HfZrO4 in P21, interstitial Pt, an ordered alloy by r2SCAN meta-GGA -> Q_Bader(Pt), q = +4 1.45 e, Q_Bader(Pt), q = +2 0.74 e, Q_Bader(Pt), q = 0 0.00 e, Q_Bader(Pt), q = -4 -1.40 e
α-arsenic telluride, Ptᵢ by r2SCAN+rVV10 -> Q_Bader(Pt), q = +4 -0.34 e, Q_Bader(Pt), q = +3 -0.31 e, Q_Bader(Pt), q = +2 -0.34 e, Q_Bader(Pt), q = 0 -0.47 e
sphalerite (zinc sulfide), Pt_{Zn} by r2SCAN meta-GGA (remark: this charge state isn't settled) -> Q_Bader(Pt), q = +1 0.43 e
rhombohedral yttrium oxyfluoride in R-3m, Ptᵢ by r2SCAN meta-GGA -> Q_Bader(Pt), q = +4 1.32 e, Q_Bader(Pt), q = +3 0.99 e, Q_Bader(Pt), q = +2 0.70 e, Q_Bader(Pt), q = 0 -0.07 e